At the r2SCAN level, La2Au3Ga (Imm2) shows a nearest neighbours (Au–Ga) of 2.50 Å, a nearest neighbours (Au–Au) of 2.74 Å and a nearest neighbours (La–Au) of 3.18 Å.
According to r2SCAN, Sr3Ni4Cu4 (I-43m) has a nearest neighbours (Ni–Cu) of 2.39 Å and a nearest neighbours (Sr–Cu) of 3.04 Å.
According to r2SCAN, Ca2Rh2Zn3 (C2/m) has a nearest neighbours (Rh–Zn) of 2.53 Å and a nearest neighbours (Ca–Rh) of 2.90 Å.
According to r2SCAN, KHSi2O5 (Pnma) has a nearest neighbours (H–O) of 1.20 Å, a nearest neighbours (Si–O) of 1.60 Å and a nearest neighbours (K–O) of 2.80 Å.
According to r²SCAN+rVV10, Ta3NbMoS10 (R3m) has a nearest neighbours (Mo–S) of 2.43 Å, a nearest neighbours (Ta–S) of 2.46 Å and a nearest neighbours (Nb–S) of 2.47 Å.
According to r²SCAN+rVV10, AcOAt (P4/nmm) has a nearest neighbours (Ac–O) of 2.49 Å and a nearest neighbours (Ac–At) of 3.65 Å.
At the r2SCAN level, TaV5C4 (C2/m) shows a nearest neighbours (V–C) of 2.00 Å and a nearest neighbours (Ta–C) of 2.15 Å.
According to r²SCAN+rVV10, K2C6O4Br2·2H2O (P2_1/c) has a nearest neighbours (H–O) of 0.97 Å, a nearest neighbours (C–O) of 1.25 Å, a nearest neighbours (C–C) of 1.39 Å, a nearest neighbours (C–Br) of 1.89 Å and a nearest neighbours (K–O) of 2.68 Å.
According to r2SCAN, SrPd9Ga3 (C2/m) has a nearest neighbours (Pd–Ga) of 2.51 Å and a nearest neighbours (Sr–Pd) of 3.11 Å.
At the r2SCAN level, YNb3Se6 (P6_3/mcm) shows a nearest neighbours (Nb–Se) of 2.61 Å and a nearest neighbours (Y–Se) of 2.82 Å.
At the r²SCAN+U level, BaSrCo2O6 (P-6m2) shows a nearest neighbours (Co–O) of 1.87 Å, a nearest neighbours (Ba–O) of 2.78 Å and a nearest neighbours (Sr–O) of 2.78 Å.
According to r²SCAN+rVV10, La3In5S12 (Ia-3d) has a nearest neighbours (In–S) of 2.45 Å and a nearest neighbours (La–S) of 3.03 Å.
At the r2SCAN level, Mn2Co (Pnma) shows a nearest neighbours (Mn–Co) of 2.47 Å.
At the r²SCAN+U+rVV10 level, (NH4)2CrCl6 (Fm-3m) shows a nearest neighbours (N–H) of 1.02 Å and a nearest neighbours (Cr–Cl) of 2.30 Å.
According to r²SCAN+rVV10, La3As2O (Pnma) has a nearest neighbours (La–O) of 2.35 Å and a nearest neighbours (La–As) of 3.03 Å.
At the r2SCAN level, Tl2PdF6 (P-3m1) shows a nearest neighbours (Pd–F) of 1.93 Å and a nearest neighbours (Tl–F) of 2.89 Å.